Crystal, Symmetry, Functional, Result
C10H20O6, P21, r²SCAN+rVV10, mh* (∥ a) 1.8 mₑ
KBiTe2O8, C2/c, DFT (r2SCAN), "hole effective mass at 9° from the a axis 1.4 mₑ; b-axis hole mass mh,b 1.5 mₑ; valence-band hole effective mass at an angle of 9° to the reciprocal axis c* 2.4 mₑ"
sodium platinum fluoride (NaPtF5), C2/c, DFT (r2SCAN), "hole effective mass at 3° from the a* axis 5.5 mₑ; b-axis hole mass mh,b 9.2 mₑ; hole eff. mass (3° from c) 25 mₑ"
lithium manganese tin chloride (Li2MnSnCl6), R3, r²SCAN+U, "hole effective mass in the ab plane 2.0 mₑ; c-axis hole mass mh,c 2.5 mₑ"
Y2TeS2, Immm, r²SCAN+rVV10, "mh* (∥ a) 0.37 mₑ; c-axis hole mass mh,c 1.5 mₑ; b-axis hole mass mh,b 2.2 mₑ"
potassium indium plutonium oxide (K2InPu3O12), C2, DFT (r2SCAN), "b-axis hole mass mh,b 6.9 mₑ; hole mass 20° off [101] 8.8 mₑ"
cesium copper cadmium bromide (Cs2Cu2CdBr6), C2/m, r²SCAN+rVV10, "b-axis hole mass mh,b 0.97 mₑ; hole mass 2° off [10−1] 3.3 mₑ; valence-band hole effective mass at an angle of 22° to the reciprocal axis c* 14 mₑ"
Mn3PS8, R-3m, r²SCAN+rVV10, hole effective mass in the ab plane 0.92 mₑ
Rb-K-In-Pb compound Rb2K3InPb8, R-3m, DFT (r2SCAN), "hole effective mass in the ab plane 0.11 mₑ; c-axis hole mass mh,c 3.7 mₑ"
silver nickel cobalt fluoride (AgNiCoF6), C2/c, r²SCAN+U, "hole mass 21° off [101] 2.1 mₑ; hole mass 13° off [10−1] 11 mₑ; b-axis hole mass mh,b 16 mₑ"
KTl2ScCl6, R-3, r²SCAN+rVV10, "hole effective mass in the ab plane 3.7 mₑ; c-axis hole mass mh,c 3.5 mₑ"
francium rubidium phosphide (Fr4RbP4), Cm, r²SCAN+rVV10, "hole eff. mass (2° from c) 0.65 mₑ; b-axis hole mass mh,b 2.9 mₑ; hole effective mass at 2° from the a* axis 42 mₑ"